{"compound": "4H-silicon carbide", "space_group": "P6₃mc", "system": "strontium atom occupying a silicon lattice site, 4H, Si(k) site, q = -2", "method": "HSE06", "remark": "from a small supercell, whose images affect the defect strongly", "distance from Sr to C (the 3 nearest C) [Å]": 2.29, "stretching force constant between Sr and C (the 3 nearest C) [eV/Å²]": 11.4, "distance from Sr to C (the 4th nearest C) [Å]": 2.32, "stretching force constant between Sr and C (the 4th nearest C) [eV/Å²]": 10.2}